First-principles data

Task: estimate the DFT-r2SCAN result for SrHf4As6O24 (R-3).
Answer: electrons per atom (filled shells, O 2p) 5.0 and band centre from the valence band top (filled shells, O 2p) -1.99 eV

Task: estimate the DFT-r2SCAN result for Zr2Cu (C2/m).
Answer: electrons per atom (filled shells, Zr 4d) 3.1, band centre from the Fermi level (filled shells, Zr 4d) -1.57 eV, electrons per atom (filled shells, Cu 3d) 9.6 and band centre from the Fermi level (filled shells, Cu 3d) -3.69 eV

Task: estimate the DFT-r2SCAN result for Al2Sc4Y (R-3m).
Answer: electrons per atom (filled shells, Y 4d) 2.3, band centre from the Fermi level (filled shells, Y 4d) -1.72 eV, electrons per atom (filled shells, Sc 3d) 1.8, band centre from the Fermi level (filled shells, Sc 3d) -1.04 eV, electrons per atom (filled shells, Al 3p) 2.6 and band centre from the Fermi level (filled shells, Al 3p) -1.89 eV

Task: estimate the DFT-r2SCAN result for Al3FeSi2 (I4cm).
Answer: electrons per atom (filled shells, Fe 3d) 7.2, band centre from the Fermi level (filled shells, Fe 3d) -2.08 eV, electrons per atom (filled shells, Al 3p) 2.1, band centre from the Fermi level (filled shells, Al 3p) -4.82 eV, electrons per atom (filled shells, Si 3p) 2.8 and band centre from the Fermi level (filled shells, Si 3p) -4.27 eV

Task: estimate the r2SCAN+rVV10 result for C15H12Cl2N2O3 (Cc).
Answer: electrons per atom (filled shells, C 2p) 2.6, band centre from the valence band top (filled shells, C 2p) -5.12 eV, electrons per atom (filled shells, H 1s) 0.6, band centre from the valence band top (filled shells, H 1s) -6.07 eV, electrons per atom (filled shells, O 2p) 4.5 and band centre from the valence band top (filled shells, O 2p) -4.27 eV

Q: What does r2SCAN+rVV10 give for Ag3As11 (Cm)?
A: The electrons per atom (filled shells, Ag 4d) is 9.8, the band centre from the valence band top (filled shells, Ag 4d) is -4.36 eV, the electrons per atom (filled shells, As 4s) is 1.7, the band centre from the valence band top (filled shells, As 4s) is -11.11 eV, the electrons per atom (filled shells, As 4p) is 3.4 and the band centre from the valence band top (filled shells, As 4p) is -3.72 eV.

Task: estimate the DFT-r2SCAN result for SnAlV6 (Pm-3).
Answer: electrons per atom (filled shells, Sn 5p) 3.3 and band centre from the Fermi level (filled shells, Sn 5p) -3.44 eV

Task: estimate the r2SCAN+U result for PuScBaO6 (P-31c).
Answer: electrons per atom (filled shells, Ba 5p) 5.9, band centre from the valence band top (filled shells, Ba 5p) -10.16 eV, electrons per atom (filled shells, Sc 3d) 1.2, band centre from the valence band top (filled shells, Sc 3d) -2.25 eV, electrons per atom (filled shells, Pu 6d) 1.6 and band centre from the valence band top (filled shells, Pu 6d) -3.24 eV

Q: What does r2SCAN+U give for CuTlF5 (C2/c)?
A: The electrons per atom (filled shells, Tl 6s) is 0.7, the band centre from the valence band top (filled shells, Tl 6s) is -5.47 eV, the electrons per atom (filled shells, Tl 6p) is 0.5, the band centre from the valence band top (filled shells, Tl 6p) is -3.51 eV, the electrons per atom (filled shells, Cu 3d) is 9.1 and the band centre from the valence band top (filled shells, Cu 3d) is -2.85 eV.

Q: What does DFT-r2SCAN give for IrRh3Ti4 (P4/mmm)?
A: The electrons per atom (filled shells, Ti 3d) is 2.8, the band centre from the Fermi level (filled shells, Ti 3d) is -2.70 eV, the electrons per atom (filled shells, Rh 4d) is 8.3, the band centre from the Fermi level (filled shells, Rh 4d) is -3.47 eV, the electrons per atom (filled shells, Ir 5d) is 7.9 and the band centre from the Fermi level (filled shells, Ir 5d) is -3.80 eV.

Task: estimate the DFT-r2SCAN result for AlNi4Ca2Ge3 (P-4m2).
Answer: electrons per atom (filled shells, Ni 3d) 8.9, band centre from the Fermi level (filled shells, Ni 3d) -2.02 eV, electrons per atom (filled shells, Al 3p) 2.4, band centre from the Fermi level (filled shells, Al 3p) -3.40 eV, electrons per atom (filled shells, Ge 4s) 1.5 and band centre from the Fermi level (filled shells, Ge 4s) -9.04 eV

Task: estimate the r2SCAN+rVV10 result for C14H8Cl2N2O (P-1).
Answer: electrons per atom (filled shells, C 2p) 2.7, band centre from the valence band top (filled shells, C 2p) -4.69 eV, electrons per atom (filled shells, H 1s) 0.7, band centre from the valence band top (filled shells, H 1s) -5.52 eV, electrons per atom (filled shells, O 2p) 4.1 and band centre from the valence band top (filled shells, O 2p) -5.52 eV